Simulation summary

crystal & space group & theory & remark & magnetic moment [μ_B/atom] \\
\hline
Nb$_{2}$O$_{5}$ & P2/m & r2SCAN & - & 0.00 \\
Cs$_{2}$S$_{2}$O$_{8}$ & C2/m & r2SCAN+rVV10 & - & 0.00 \\
SrLaPt$_{2}$Sb$_{2}$ & Imm2 & r2SCAN & - & 0.00 \\
InTe & Cmc21 & r2SCAN & - & 0.00 \\
TlBa$_{2}$TaO$_{6}$ & I4/m & r2SCAN & - & 0.00 \\
Rb$_{2}$NaYCl$_{6}$ & Fm$\bar{3}$m & r2SCAN+rVV10 & - & 0.00 \\
SrPt$_{2}$P & P6$_{2}$22 & r2SCAN & - & 0.00 \\
LiBa$_{2}$AgAs$_{2}$ & P$\bar{6}$m2 & PBE & - & 0.00 \\
MgIrAl$_{2}$ & Cmcm & PBEsol & - & 0.00 \\
Cd$_{2}$ZnTeO$_{6}$ & R3 & HSE06 & - & 0.00 \\
double perovskite NaLa$_{2}$TaO$_{6}$ & - & r2SCAN & - & 0.00 \\
SnNb$_{2}$Se$_{4}$ & R$\bar{3}$m & r2SCAN+rVV10 & the magnetic order is undecided & 0.03 \\
HfP & Fm$\bar{3}$m & PBEsol & - & 0.00 \\
Na$_{6}$BiTeF & F$\bar{4}$3m & r2SCAN & - & 0.00 \\
Sr$_{2}$Rh$_{4}$IrB$_{4}$ & Fmmm & r2SCAN & - & 0.00 \\
Hg(NH$_{2}$)Br & Pmma & r2SCAN+D4 & - & 0.00 \\
CdSnSiO$_{5}$ & C2/c & HSE06 & - & 0.00 \\
PbF$_{4}$ & R$\bar{3}$c & r2SCAN+rVV10 & - & 0.00 \\
TaWN$_{2}$ & P$\bar{6}$m2 & r2SCAN & - & 0.00 \\
KNaB$_{10}$C$_{2}$ & I4mm & r2SCAN & - & 0.00 \\
Er$_{2}$MgZr & Fm$\bar{3}$m & r2SCAN & 4f moments left out & 0.00 \\
NbCBr & Pmmn & r2SCAN+D4 & - & 0.00 \\
TlFeS$_{2}$ & C2/m & r2SCAN & - & 0.00 \\
LuCu$_{2}$Be$_{2}$ & I4/mmm & PBEsol & - & 0.00 \\
YTe$_{7}$ & Pm$\bar{3}$m & r2SCAN & - & 0.00 \\
TbGaSb$_{2}$ & C222$_{1}$ & r2SCAN+rVV10 & 4f moments left out & 0.00 \\
NaCa$_{2}$N & P$\bar{3}$m1 & LDA & - & 0.00 \\
CuF$_{2}$ & Pbca & r2SCAN & - & 0.00 \\
Mg$_{2}$Hg$_{2}$Zn & P4/m & r2SCAN & - & 0.00 \\
W$_{2}$ReOs$_{4}$BeB$_{2}$ & P4/mbm & r2SCAN & - & 0.00 \\
K2BaBiH & P4/mmm & r2SCAN & - & 0.00 \\
cubic Cs$_{2}$ZrI$_{6}$ & - & r2SCAN & - & 0.00 \\